Simulation summary

| crystal | system | method | result |
|---|---|---|---|
| aqueous [Cu(C2H7NO)(OH)] | linear, singlet, ligand bound by 1 amine N, protonated at alcohol O; ligand, in any protonation state: ethanolamine | B3LYP-D4/C-PCM with no outer waters | O-H bond length of the most positive H 0.968 Å; zero-point energy 295.3 kJ/mol; coordination number of Cu 2 |
| aqueous [HfCl(H2O)7]³⁺ | dodecahedral, singlet | B3LYP-D4/C-PCM with no outer waters | O-H bond length of the most positive H 0.972 Å; zero-point energy 467.3 kJ/mol; coordination number of Hf 8 |
| aqueous [Cu(NCS)(H2O)3] complex | distorted tetrahedral, singlet, ligand bound by 1 N; ligand, in any protonation state: thiocyanate | B3LYP-D4/C-PCM with no outer waters | O-H bond length of the most positive H 0.970 Å; zero-point energy 211.8 kJ/mol; coordination number of Cu 4 |
| aqueous [Al(C2H3O2)2(H2O)4]⁺ | octahedral, singlet, ligand bound by 2 carboxyl O; ligand, in any protonation state: acetate | B3LYP-D4/C-PCM with no outer waters | O-H bond length of the most positive H 0.972 Å; zero-point energy 537.8 kJ/mol; coordination number of Al 6 |
| [MoO2(OH)(H2O)3]⁺(aq) | distorted octahedral coordination, spin singlet | B3LYP-D4/C-PCM with no outer waters | O-H bond length of the most positive H 0.974 Å; zero-point energy 247.7 kJ/mol; coordination number of Mo 6 |
| aqueous species Ga(C2H4NO2)(H2O)4²⁺ | octahedral, singlet, ligand bound by 1 O on N and 1 carbonyl O, protonated at amide N; ligand, in any protonation state: acetohydroxamate | B3LYP-D4/C-PCM with no outer waters | O-H bond length of the most positive H 0.974 Å; zero-point energy 446.1 kJ/mol; coordination number of Ga 6 |
| MoOF4(OH)⁻ (aq) | S = 0 state in an octahedral environment | B3LYP-D4/C-PCM with no outer waters | O-H bond length of the most positive H 0.975 Å; zero-point energy 64.4 kJ/mol; coordination number of Mo 6 |
| [In(HO2)2(H2O)5]⁺(aq) | capped octahedral, singlet, ligand bound by 2 O, protonated at O ×2; ligand, in any protonation state: peroxide | B3LYP-D4/C-PCM with no outer waters | O-H bond length of the most positive H 0.972 Å; zero-point energy 412.5 kJ/mol; coordination number of In 7 |
| aqueous species Ru(C6H5N3)(OH)(H2O)4²⁺ | octahedral, doublet, ligand bound by 1 ring N, protonated at ring N; ligand, in any protonation state: benzotriazole | B3LYP-D4/C-PCM with no outer waters | O-H bond length of the most positive H 0.974 Å; zero-point energy 593.0 kJ/mol; coordination number of Ru 6 |
| aqueous [CuBr(H2O)3] | distorted tetrahedral, singlet | B3LYP-D4/C-PCM with no outer waters | O-H bond length of the most positive H 0.970 Å; zero-point energy 185.7 kJ/mol; coordination number of Cu 4 |
| [MoCl(OH)(H2O)4]⁺(aq) | quartet state, octahedral geometry | B3LYP-D4/C-PCM with no outer waters | O-H bond length of the most positive H 0.973 Å; zero-point energy 293.9 kJ/mol; coordination number of Mo 6 |
| aqueous species Sc(NO3)(H2O)5²⁺ | pentagonal bipyramidal, singlet, ligand bound by 2 O; ligand, in any protonation state: nitrate | B3LYP-D4/C-PCM with no outer waters | O-H bond length of the most positive H 0.972 Å; zero-point energy 360.7 kJ/mol; coordination number of Sc 7 |
| [Ni(C3H6NO3)(H2O)4]⁺(aq) | octahedral, triplet, ligand bound by 1 amine N and 1 carboxyl O, protonated at alcohol O; ligand, in any protonation state: L-serinate | B3LYP-D4/C-PCM with no outer waters | O-H bond length of the most positive H 0.971 Å; zero-point energy 533.9 kJ/mol; coordination number of Ni 6 |
| [Bi(C3H4N2)(H2O)7]³⁺ complex in water | dodecahedral, singlet, ligand bound by 1 ring N, protonated at ring N; ligand, in any protonation state: imidazole | B3LYP-D4/C-PCM with no outer waters | O-H bond length of the most positive H 0.973 Å; zero-point energy 634.1 kJ/mol; coordination number of Bi 8 |
| aqueous [Co(CN)(H2O)5]⁺ | octahedral, quartet, ligand bound by 1 C; ligand, in any protonation state: cyanide | B3LYP-D4/C-PCM with no outer waters | O-H bond length of the most positive H 0.971 Å; zero-point energy 339.1 kJ/mol; coordination number of Co 6 |
| aqueous [ReO3(H3SiO4)(H2O)2] complex | distorted octahedral, singlet, ligand bound by 1 O, protonated at O ×3; ligand, in any protonation state: silicate | B3LYP-D4/C-PCM with no outer waters | O-H bond length of the most positive H 0.972 Å; zero-point energy 282.1 kJ/mol; coordination number of Re 6 |